With r²SCAN, we obtain for a Si–Si defect pair (Si_Hf–Si_Hf) in monoclinic HfO2 (charge 0, C1 symmetry, atom: the defect's Si with the longer distance to its nearest O, with 5 O as neighbours) a single-atom spring constant k_max along the stiffest direction with all other atoms clamped of 29.5 eV/Å², a middle eigenvalue of the on-site force-constant matrix with all other atoms held fixed of 24.9 eV/Å² and an on-site force constant along the softest direction (all other atoms fixed) of 17.6 eV/Å².